Compound; Case; Functional; Remark; Migration barrier of the pair of substitutional Pd and a vacancy on Cu sites (along [-101]) [eV]; Migration barrier of the pair of substitutional Pd and a vacancy on Cu sites (along [1-21]) [eV]
Pd diffusion along the coincidence interface of Cu(111) with N-terminated WC-type TaN(0001); matched at 4:3 surface cells, rotated by 30°, TaN strained by -0.6% and -0.6%; r²SCAN; "this method missed its lab check; an idealized interface"; 1.15; 1.15